Computed values

Ca2MgCu3 (P6_3/mmc)
functional: r²SCAN
volume: 19 Å³/atom

Mg2MnSbO6 (P1)
functional: r2SCAN+U
energy above the hull (EAH): 30 meV/atom
mass density: 5.03 g/cc
DFT+SOC formation energy: -2.323 eV/atom

YMgPd4 (F-43m)
functional: r²SCAN
Bader partial charge averaged over Y sites: 1.73 e
Bader partial charge averaged over Mg sites: 1.50 e
Bader partial charge averaged over Pd sites: -0.81 e

Ba3Pt2Sb3 (Cmcm)
functional: r2SCAN+rVV10
density of electronic states at ε_F: 0.40 per eV per atom